{"compound": "gas-phase dissociation BH3(NMe3)⁺ → BH2(NMe3) + H⁺", "method": "ωB97M-V//ωB97X-D3(BJ)", "remark": "not checked against measurements", "dissociation energy at 0 K [eV]": 9.09}